Simulation summary

According to vdW-DF3-opt1, a neutral Ge interstitial in Sn4Ge5Si7 (Cm, #8) (calculated in a cell of 32 atoms) has an average DOS within approximately ±0.4 eV of the Fermi level of 0.239 states/eV per atom. At the DFT-HSE06 level, a (11-20) film of KRhF6 (approx. thickness 8 Å, Br instead of the outermost F) (remark: doubtful: a missing or small moment may come from starting with too little spin, or none) shows a calculated direct band gap of 1.143 eV. According to DFT-r2SCAN, Sn substituting for V in V (Im-3m) (1 in 32) has a substitutional energy of -0.5 eV. At the HSE06+D3 level, a sheet of ScTaS4 (P2/m, #10) (2-layer slab) shows a cleaving energy of 0.3 J/m^2. According to DFT-PBEsol, the (001) face of NiBi2 (Pa-3, #205) (slab thickness = 9.7 Å) has an average DOS within approximately ±0.2 eV of the Fermi level of 0.535 states/eV per atom. At the DFT (LDA) level, the (101) face of BaSr4Zn (P4/mmm, #123) (slab thickness = 11.6 Å) shows an average DOS within approximately ±0.2 eV of the Fermi level of 1.075 states/eV per atom. According to DFT-PBEsol, a neutral P vacancy (site 5 of 7) in InGaAl5P7 (R3m) (42-atom cell) (remark: doubtful: the moment doesn't fit the electron count, so bands are partly filled on this k-mesh) has a total magnetization of the cell of 0.870 μ_B and a highest spin magnetic moment among all atomic sites of 0.073 μ_B. At the DFT-r2SCAN level, NbFe3Ga2 (P-3m1) (remark: doubtful; without LO-TO splitting) shows an ω_max(Γ) of 266 cm-1. According to DD-RSH-CAM, BiSF (P6_3mc, #186) has a calculated largest energy gap near the Fermi level of 2.570 eV and a calculated HOMO-LUMO gap of 2.570 eV. According to DFT-r2SCAN, a neutral Si vacancy (site 1 of 4) in SnSi2 (P2/m, #10) (calculated in a cell of 24 atoms) has a mean outward displacement of first-shell atoms from the defect site of -0.470 Å and a largest displacement magnitude among host-lattice atoms of 1.998 Å. At the DFT-PBEsol level, a Mn dopant on a Ni site in HfPtNi4 (F-43m, #216) (1-in-16 replacement) shows an a-axis lattice constant of 6.691 Å, an avg. dopant–NN distance (6 neighbors) of 2.352 Å and a volume change per atom of 0.730 %. According to DFT-r2SCAN, a neutral Cs vacancy (11-fold site) in Cs4BeP2 (R-3m, #166) (calculated in a cell of 28 atoms) has a total magnetization of the cell of 0.997 μ_B and a highest spin magnetic moment among all atomic sites of 0.054 μ_B. At the DFT-r2SCAN level, V2Rh2In (I4/mmm, #139) shows an a-axis lattice constant of 2.960 Å, a length of lattice vector c of 16.85 Å, a volumetric mass density of 9.504 g/cm3, a mean nearest-neighbour (NN) spacing of 2.610 Å and an avg. distance from V to its 8 NNs of 2.569 Å. At the PBE0 level, Li2MgSnSe2S2 (Pc) (remark: doubtful: it includes the strain energy of another functional's geometry) shows an excess enthalpy over a mechanical mixture of Pc Li2MgSnS4 and Pc Li2MgSnSe4 of -0.818 meV per atom. At the PBEsol+DMFT level, a neutral Pt-on-Se antisite (site 1 of 4) in VPt3Se8 (P2/m, #10) (calculated in a cell of 24 atoms) shows a largest screened d-shell local moment in the paramagnetic phase of 2.098 μ_B and a largest instantaneous d-electron local moment of 2.519 μ_B. According to r²SCAN+SOC, the (10-11) face of Ru6Pt (R-3m, #166) (slab thickness = 9.3 Å) has a vacuum work function of 4.7 eV. According to PET-MAD-S 1.6 (machine-learned potential), Sb6TeSe3 (Pm, #6) has a Voigt–Reuss–Hill shear modulus of 17.01 GPa, a Young's modulus E in the Hill approximation of 45.16 GPa, a maximum zone-centre phonon frequency ω_max of the modelled cell of 168.9 cm-1, a Voigt-Reuss-Hill Poisson ratio ν_VRH of 0.327, a polycrystalline longitudinal sound velocity of 3.257 km/s and a polycrystalline shear wave velocity of 1.650 km/s. At the DFT-r2SCAN level, a neutral Pd vacancy (site 1 of 4) in PtPd9Au2 (P4/mmm, #123) (relative to the pure elements, supercell of 24 atoms) shows a defect formation energy of 1.1 eV. At the DFT (LDA) level, a neutral Ta-on-W antisite in HfTaW2Si2 (Fmm2, #42) (calculated in a cell of 36 atoms) shows an average DOS within approximately ±0.4 eV of the Fermi level of 0.666 states/eV per atom. At the DFT-PBEsol level, a neutral O vacancy in Ba2LuIrO6 (Fm-3m, #225) (calculated in a cell of 30 atoms) shows an average DOS within approximately ±0.4 eV of the Fermi level of 0.445 states/eV per atom, a spin polarization around the Fermi energy of -35.78 %, a total magnetization of the cell of 5.939 μ_B and a highest spin magnetic moment among all atomic sites of 0.963 μ_B. At the DFT-PBEsol level, a neutral Ga vacancy in Fe5GaAl2 (I4/mmm, #139) (relative to the pure elements, supercell of 32 atoms) (remark: doubtful) shows a defect formation energy of 2.9 eV. At the DFT-r2SCAN level, In3Al5PAs7 (R3m) shows an a-axis lattice constant of 4.105 Å and a length of lattice vector c of 80.78 Å. According to PET-OMAD-S (machine-learned potential), Ca3Hg2P4 (C2/m, #12) has an elastic Debye temperature θD of 281.8 K. At the DFT-r2SCAN level, a neutral Co vacancy in LaIrCoSi2 (I-4m2, #119) (calculated in a cell of 25 atoms) shows a mean outward displacement of first-shell atoms from the defect site of -0.093 Å and a largest displacement magnitude among host-lattice atoms of 0.145 Å.